Calculated properties

Cu2HgO2 (P41212), temperature: 300 by Boltzmann equation in PET-MAD, on a structure that the potential relaxed and DFT didn't -> coherence fraction κC/κL at 300 K (MLIP, BTE) 18.77 %, τ_4ph⁻¹/τ_tot⁻¹ for heat-carrying phonons at T = 300 K (machine-learned potential, Boltzmann equation) 15.6 %, MFP below which phonons contribute 50% of κ_lat at 300 K (ML potential, BTE) 7.8 nm, lattice thermal conductivity along the a axis at 300 K from the Boltzmann transport equation with a machine learning interatomic potential 1.40 W/mK, κph,b (300 K, MLIP + BTE) 1.40 W/mK, c-axis κ_lat at 300 K from Boltzmann transport with a machine-learned force field 2.36 W/mK